Simulation summary

formula	space group	theory	volume per atom [Å³ per atom]
NaYPb2O6	P4/mmm	GGA-PBEsol	14.5